Simulation summary

| Formula | Symmetry | Case | Method | Remark | Substitution energy E_sub [eV] |
|---|---|---|---|---|---|
| Zr₅Te₆ | P3̄m1 | Lu replacing Zr (LuZr) (site 1 of 4), 1 in 15 | vdW-DF-cx | doubtful: it includes the strain energy of another functional's geometry | -0.20 |
| Cs3CdCl5 | I4/mcm | In substituting for Cd, 1 in 4 | SevenNet-0 (machine-learned potential) | - | 0.16 |
| Hf₅Ge₃ | P6₃/mcm | Sb replacing Ge (SbGe), 1 in 12 | N12 | doubtful: it includes the strain energy of another functional's geometry | 0.74 |
| Cr₃GaN | R3̄m | Cd replacing Ga (CdGa), 1 in 7 | r2SCAN | - | 1.39 |
| orthorhombic CaSnO₃ | - | Nb replacing Sn (NbSn), 1 in 8 | r²SCAN+rVV10 | doubtful: it includes the strain energy of another functional's geometry | -2.25 |
| Y2CrAgC | P4/mmm | Zr substituting for Y, 1 in 12 | PBEsol | - | 0.17 |
| ScCuIn | P6₃/mmc | Y replacing Sc (YSc), 1 in 12 | LDA | doubtful: it includes the strain energy of another functional's geometry | 0.08 |
| ordered In₀.₅Ga₀.₅Sb | R3m | Cd replacing In (CdIn) (site 2 of 2), 1 in 8 | MACE-MPA-0 (machine-learned potential) | - | 0.17 |
| In3GaO6 | R-3 | Ge substituting for Ga (site 2 of 2), 1 in 4 | r²SCAN+D3(BJ)-ATM | doubtful | 1.46 |
| Ti₂IrNiCu₂Al₂ | P4̄m2 | Zn replacing Cu (ZnCu) (site 1 of 2), 1 in 8 | PET-OMAD-S (machine-learned potential) | - | 0.10 |
| Sc5ZrRu6 | C2/m | Ti substituting for Sc (site 3 of 3), 1 in 10 | MACE-MPA-0 (machine-learned potential) | - | -0.51 |
| TiO | P6̄2m | La replacing Ti (LaTi) (6-fold site), 1 in 18 | HSE06 | doubtful: it includes the strain energy of another functional's geometry | 2.92 |
| Pd₆ZnBi | P4/mmm | Mg replacing Bi (MgBi), 1 in 4 | MACE-MPA-0 (machine-learned potential) | - | -0.75 |
| InBr₂ | Pnna | Pb replacing In (PbIn) (4-fold site), 1 in 16 | r²SCAN+SOC | doubtful: it includes the strain energy of another functional's geometry | 1.61 |
| low cristobalite (SiO₂) | - | Pb replacing Si (PbSi), 1 in 8 | HSE06 | - | 7.84 |
| Co₂AlSi₂ | P3̄m1 | Ru replacing Co (RuCo), 1 in 12 | PBEsol | - | 0.66 |
| HfTiNb6 | Cmmm | Ta substituting for Nb (next to 2 Hf, 10 Nb and 2 Ti), 1 in 24 | PET-OMat-S (machine-learned potential) | - | 0.02 |
| chalcopyrite CdGeP₂ | I4̄2d | Rh replacing Cd (RhCd), 1 in 8 | SevenNet-l3i5 (machine-learned potential) | - | 0.03 |
| Ba₃TiSn₂O₉ | P3̄m1 | Ga replacing Sn (GaSn), 1 in 4 | r2SCAN | - | 1.64 |
| HfNiSi₂ | P4/nmm | Zn replacing Ni (ZnNi), 1 in 8 | HSE06 | - | 0.99 |
| AuGa₂ | I4/mmm | Sn replacing Ga (SnGa), under -1% of biaxial strain in the (001) plane, 1 in 16 | vdW-DF-C09 | doubtful: it includes the strain energy of another functional's geometry | 0.34 |
| RbKPb₂I₆ | R3 | S replacing I (SI) (site 1 of 2), 1 in 18 | SG4 | - | 1.92 |
| Sc₃SiTe₂ | C2/m | P replacing Te (PTe) (site 2 of 3), 1 in 12 | HSE06 | - | -0.24 |
| zinc-blende BP | F-43m | Cl substituting for P, 1 in 27 | SCAN+rVV10 | - | 4.80 |